We ran DFT-r2SCAN on W at the Cu(111)/TaN(0001) coincidence interface with N-terminated WC-type TaN (most stable site, one solute atom per 0.66 nm², matched at 4:3 surface cells, rotated by 30°, TaN strained by -0.6% and -0.6%) (remark: an idealized interface, with no sites tried inside the TaN; the two sides sheared, so it depends on the coverage) and found that its d_min(W-N) at the W solute is 1.95 angstrom, its d_min(W-Cu) at the W solute is 2.58 angstrom, its net Bader charge of the W solute is 1.56 e, its Hirshfeld-partitioned magnetic moment of solute W is 0.00 Bohr magnetons and its Voronoi polyhedral volume of the W solute atom is 11.0 Å^3.